At the PBEsol level, CaCu<sub>2</sub>Al [R-3m] shows a lowest optical phonon frequency at Γ (imaginary shown as negative) of 115.9 cm^-1. According to SevenNet-0 (machine-learned potential), Mo<sub>4</sub>HfSiN<sub>2</sub> [P-6m2] has a lowest optical phonon frequency at Γ (imaginary shown as negative) of 48.26 cm^-1. At the SevenNet-0 (machine-learned potential) level, TaW4V4 [I4/mmm] shows a lowest optical phonon frequency at Γ (imaginary shown as negative) of 67.14 cm^-1. At the PET-OMat-S (machine-learned potential) level, TiNiC2 [P4/nmm] shows a lowest optical phonon frequency at Γ (imaginary shown as negative) of 61.41 cm^-1. At the r²SCAN level, YPdMn [Pmma] (remark: not the ground state; doubtful) shows a lowest optical phonon frequency at Γ (imaginary shown as negative) of 71.89 cm^-1. At the EAM (force field) level, Ti2FeNi9 [P4/mmm] shows a lowest optical phonon frequency at Γ (imaginary shown as negative) of 97.86 cm^-1. According to MACE-MPA-0+D3(BJ) (machine-learned potential), HfZr3S8 [P-4m2] has a lowest optical phonon frequency at Γ (imaginary shown as negative) of -28.15 cm^-1. At the SevenNet-l3i5 (machine-learned potential) level, PtNi<sub>2</sub>Pb<sub>4</sub> [R-3m] shows a lowest optical phonon frequency at Γ (imaginary shown as negative) of 43.92 cm^-1. According to PET-OMat-S (machine-learned potential), V<sub>2</sub>WRu<sub>3</sub>Si<sub>3</sub> [Amm2] has a lowest optical phonon frequency at Γ (imaginary shown as negative) of 51.49 cm^-1. At the HSE06+D3(BJ) level, C<sub>16</sub>H<sub>10</sub>O<sub>4</sub>S<sub>10</sub> [P-1] (at 1 GPa) (remark: doubtful: the cell isn't fully relaxed) shows a lowest optical phonon frequency at Γ (imaginary shown as negative) of 33.31 cm^-1. At the r²SCAN level, VAu<sub>2</sub> [Immm] (remark: not the ground state; doubtful: it relaxed to a cell whose proportions differ from the given one's by over 8%) shows a lowest optical phonon frequency at Γ (imaginary shown as negative) of 111.7 cm^-1. According to Stillinger-Weber (force field), Cd2Zn2SSe3 [P3m1] has a lowest optical phonon frequency at Γ (imaginary shown as negative) of 51.88 cm^-1.